First-principles data

crystal	system	method	remark	average tantalum Born charge along a [e]	mean tantalum dynamical effective charge along the b axis [e]	mean Z*cc(Ta) [e]	average oxygen Born charge along a [e]	mean oxygen dynamical effective charge along the b axis [e]	mean Z*cc(O) [e]
perovskite KTaO3 with 1 Na for K in 8 formula units	stress-free, space group Pm-3m, pseudocubic axes a ≤ b ≤ c	PBEsol on r2SCAN+rVV10 geometries	not checked against measurements	8.74	8.74	8.74	-3.29	-3.29	-3.29
Nb-substituted perovskite KTaO3 (6 Nb on Ta sites per 8 formula units)	single SQS realization, lattice and atoms fully relaxed at zero pressure, Cm, axes apc ≤ bpc ≤ cpc	PBEsol on r2SCAN+rVV10 geometries	not checked against measurements; one mode may be slightly unstable	8.64	8.64	8.36	-3.16	-3.16	-3.09